DFT results

Compound; Space group; Functional; Fermi-level density of states normalized to its average on the fuller side; Fuller-side mean DOS ⟨N(E)⟩ [per eV per atom]
Sc2Os3Si; P6_3/mmc; r2SCAN; 1.04; 0.71
L12 LaPb3; Pm-3m; r2SCAN; 1.07; 0.69
LuPdTl; P-62m; r2SCAN; 1.41; 0.49
LuMgAl; Imma; r2SCAN; 1.09; 0.58
TiW; Fd-3m; r2SCAN; 1.19; 1.16